CaZnTa2N2O4 (No. 121) was studied in r2SCAN (remark: doubtful: the cell and its end members may not have kept one structure), where its mixing energy relative to CaTaNO2 and ZnTaNO2 in the I4/mcm structure equals -3.399 meV atom⁻¹.